Within r²SCAN, an O atom (bonded to 1 Ga and 2 Zn; 3.03 Å from the defect) at an O vacancy (charge 0; the missing O was bonded to 1 In, 1 Ga and 2 Zn; nearest metals Zn at 1.8 Å, Ga at 1.9 Å, In at 2.0 Å, Zn at 2.5 Å and Zn at 3.7 Å) in amorphous InGaZnO4 (cooled at 270 K/ps) (remark: such values missed their lab check; a learned potential made the glass) is found to have a ¹⁷O quadrupolar coupling constant C_Q of -5.43 MHz and an asymmetry parameter η of the electric field gradient tensor of 0.88.